Computed values

r2SCAN+rVV10 gives BaH<sub>2</sub>Rh in Cmcm a density of 6.06 g/cm³, an energy above competing phases of 99 meV/atom, a cohesive energy of 3.63 eV/atom and a states at Fermi level of 0.23 per eV per atom.
r2SCAN gives CaHPZn in P6<sub>3</sub>mc a density of 3.44 g/cm³, an energy above competing phases of -54 meV/atom and a cohesive energy of 3.15 eV/atom.